With DFT-r2SCAN, we obtain for NiAlP (#216) an elastic stiffness constant C$_{11}$ of 184 GPa, an elastic stiffness constant C$_{12}$ of 132 GPa and an elastic stiffness constant C$_{44}$ of 83.2 GPa.
Calculations on Cu$_2$AuGe$_4$ (#12) with DFT-r2SCAN yield an elastic stiffness constant C$_{44}$ of 24.8 GPa, an elastic stiffness constant C$_{55}$ of 24.5 GPa, an elastic stiffness constant C$_{66}$ of 19.9 GPa, an elastic stiffness constant C$_{15}$ of 0.3 GPa, an elastic stiffness constant C$_{25}$ of -1.7 GPa and an elastic stiffness constant C$_{35}$ of -0.7 GPa.